HSE06 gives Ba$_{3}$Ir$_{2}$O$_{9}$ (R-3c) a theoretical least direct gap of 2.35 eV.